Calculated properties

Calculations on triclinic CsSbBrF₃ (P1̄) with r2SCAN yield a ΔE_hull of 0.0 meV atom⁻¹, an atomization energy per atom of 3.58 eV per atom, a crystallographic density D_x of 4.35 g/cm3 and a formation energy with SOC of -2.372 eV per atom.
With r²SCAN+U, we obtain for trigonal Sr₃Mn₂RhO₉ (P3̄m1) a Sr 4d projected DOS at the Fermi level (states/eV per Sr atom) of 0.025, a Mn 3d projected DOS at the Fermi level (states/eV per Mn atom) of 0.30, a Rh 4d projected DOS at the Fermi level (states/eV per Rh atom) of 1.38 and an O 2p projected DOS at the Fermi level (states/eV per O atom) of 0.17.